Simulation summary

According to HISS, the hafnium–vacancy complex (Hf_Ga–V_Ga) in β-Ga2O3 (space group C2/m) (first Ga site 4-coordinate by O, mean 1.84 Å, second Ga site 4-coordinate by O, mean 1.84 Å, spin-only moments 1 μB (charge -1) and 0 μB (charge -2), charge -2 in a higher-lying local minimum) (remark: it has rearranged away from the named sites; one charge is never the lowest (negative U); such values missed their lab check) has a relaxation energy (charge -1, from the geometry of charge -2) of 1.41 eV, a Huang Rhys factor (charge -1, from the geometry of charge -2) of 36, an effective phonon energy (charge -1, along the -1/-2 configuration coordinate) of 34 meV, a relaxation energy (charge -2, from the geometry of charge -1) of 1.46 eV, a Huang Rhys factor (charge -2, from the geometry of charge -1) of 34 and an effective phonon energy (charge -2, along the -1/-2 configuration coordinate) of 38 meV.
According to rev-vdW-DF2 on r2SCAN+rVV10 geometries, the reaction Ge-Se + HF → Ge-F + H-Se of one molecule with one Ge-Se bond in non-crystalline GeSe2 (lowest located in a site search for this bond type) (remark: the same calculation in r2SCAN+rVV10 missed its lab check on reaction energies; a learned potential made the glass) has a reaction energy (from the free gas and the empty glass, negative if favourable) of -0.22 eV.